Computed values

With PET-MAD-S 1.6 (machine-learned potential), we obtain for ZrTiGe<sub>2</sub>Te<sub>2</sub> [P4mm, #99] a C<sub>44</sub> of 64.11 GPa, a polycrystalline Poisson's ratio ν (Hill average) of 0.234, an aggregate compressional wave velocity V<sub>P</sub> of 4.388 km s⁻¹, a shear sound speed (polycrystalline) of 2.584 km s⁻¹ and a θ<sub>D</sub> from elastic constants of 308.6 K. With SevenNet-l3i5 (machine-learned potential), we obtain for Ca<sub>4</sub>RuO<sub>6</sub> [R-3c, #167] a C<sub>44</sub> of 47.79 GPa, a polycrystalline Poisson's ratio ν (Hill average) of 0.326, an aggregate compressional wave velocity V<sub>P</sub> of 6.311 km s⁻¹, a shear sound speed (polycrystalline) of 3.208 km s⁻¹ and a θ<sub>D</sub> from elastic constants of 454.5 K. With HSE06, we obtain for B substituting for Se (B<sub>Se</sub>) in Ta<sub>2</sub>Se [P4/nmm, #129] (on 1 of 8 sublattice sites) an average DOS within approximately ±0.4 eV of the Fermi level of 0.336 states/eV per atom. Calculations on Sn3SSe5 [P31m] with LDA yield a ΔE<sub>f</sub> of -0.37 eV per atom. Calculations on Sr<sub>2</sub>Ni<sub>2</sub>Sb<sub>2</sub>N [P-1, #2] with r2SCAN+rVV10 yield an average DOS within approximately ±0.4 eV of the Fermi level of 0.548 states/eV per atom. With HSE06+D3, we obtain for a 2D sheet of HfSSe [C2/c, #15] (2 monolayers) (remark: doubtful) an electron effective mass m* of 0.40 m₀. Calculations on TaMo2CrN2 [P4mm] with r2SCAN+rVV10 yield an average DOS within approximately ±0.4 eV of the Fermi level of 0.367 states/eV per atom, a spin polarization near E<sub>F</sub> of 18.12 % and a maximum local spin moment of 2.362 μB. Calculations on a neutral missing Th atom (V<sub>Th</sub>) in ThPdPb [F-43m, #216] (24-atom host supercell, chemical potentials taken from the elemental phases) with r2SCAN (remark: doubtful) yield a formation energy of 4.76 eV. Calculations on Al substituting for Sn (Al<sub>Sn</sub>) in Nb<sub>6</sub>FeSn [Pm-3, #200] (on 1 of 4 sublattice sites) with r2SCAN yield an average DOS within approximately ±0.4 eV of the Fermi level of 0.927 states/eV per atom. Calculations on LaTaN<sub>2</sub>O [Fmm2, #42] with r2SCAN yield a lattice parameter a of 7.899 Å, a unit-cell parameter b of 8.221 Å and a unit-cell parameter c of 8.148 Å. Calculations on a neutral missing Rh atom (V<sub>Rh</sub>) in RhCo<sub>5</sub>Pt<sub>2</sub> [I4/mmm, #139] (32 atoms per supercell) with r2SCAN yield an average nearest-neighbor outward relaxation at the defect site of -0.043 Å and a largest displacement magnitude among host-lattice atoms of 0.050 Å. Calculations on the (110) La<sub>2</sub>IrPd surface [P4/mmm, #123] (5.0 Å slab) with BLYP yield a workfunction of 1.62 eV.